DFT results

## Na2Cu2B12O21 (C2/c)
r2SCAN meta-GGA results
cell volume per atom: 11 Å³/atom

## triclinic W3V5O20 (P1, triclinic)
r²SCAN+U results
shear modulus G: 52.4 GPa
Young's modulus: 137 GPa
Poisson ratio: 0.31
mass per unit volume: 5.27 g/cc
bulk modulus: 113 GPa
universal elastic anisotropy (A_U): 0.72
measured: W3V5O20 (monoclinic, R-Nb2O5 type, C2/m): density = 5.21 g/cm³ (X-ray density)

## Sc3Mg2Ru (P4/mmm)
r2SCAN meta-GGA results
density of electronic states at ε_F: 0.40 per eV per atom

## orthorhombic Sn2InK2Cl7 (Imm2, orthorhombic)
r²SCAN+rVV10 results
cell volume per atom: 33 Å³/atom